First-principles data

transition-state theory on rev-vdW-DF2//r2SCAN+rVV10 gives the etch step (*O)3Si(CH3) + HF(g) + NH3(g) → (*O)3SiF + CH4(g) + NH3(g) (HF replacing CH3, with NH3 as the proton's relay) on amorphous SiO<sub>2</sub> slab with 4.1 Si-bound CH<sub>3</sub> groups per nm² of surface (at the Si that starts bonded to O at 1.62, O at 1.64, O at 1.67 and C at 1.85 Å, whose 1.85 Å bond breaks, 1.45 nm² cell) (remark: r2SCAN+rVV10 missed its lab check on barriers; a lower path may exist; may include the release of crowding strain; one patch of a glass that a learned potential made; one site of one small amorphous model) a log10(k/s⁻¹) for barrier crossing from the adsorbed state at 25 °C of -23.6, a log10(k/s⁻¹) for barrier crossing from the adsorbed state at 250 °C of -8.7 and a log10(k/s⁻¹) for barrier crossing from the adsorbed state at 600 °C of -0.8. transition-state theory on rev-vdW-DF2//r2SCAN+rVV10 predicts that the etch step (*Si)SiF3 + HF(g) + HF(g) → *SiH + HF(g) + SiF4(g) (HF breaking the last Si-Si back bond, with a second HF as the proton's relay; once the site has reacted with 2 HF) on Si(111):H with one H per top Si (1.15 nm² cell) (remark: r2SCAN+rVV10 missed its lab check on barriers) has a log10(k/s⁻¹) from the adsorbed state at 25 °C of -14.5, a log10(k/s⁻¹) from the adsorbed state at 250 °C of -3.2 and a log10(k/s⁻¹) from the adsorbed state at 600 °C of 2.9. transition-state theory on RPBE//r2SCAN+rVV10 predicts that the etch step (*Ge)SiCl3 + *Ge-Cl → *Ge-*Ge + SiCl4(g), where the two that stay were already bonded before the step (SiCl4 leaving, with a neighbour's Cl; once the site has reacted with 2 HCl) on dimerized Si<sub>0.5</sub>Ge<sub>0.5</sub>(100)-(2×1) with all dimer atoms singly capped by chlorine (at the Si that starts bonded to Cl at 2.03, Cl at 2.03, Cl at 2.04 and Ge at 2.43 Å, whose 2.43 Å bond breaks, 1.22 nm² cell) (remark: r2SCAN+rVV10 missed its lab check on barriers; includes the strain of a crowded layer; one random arrangement of the alloy) has a log10 rate constant for passage through the transition state (s⁻¹, T = 25 °C) of 4.8, a log10 rate constant for passage through the transition state (s⁻¹, T = 250 °C) of 8.4 and a log10 rate constant for passage through the transition state (s⁻¹, T = 600 °C) of 10.3.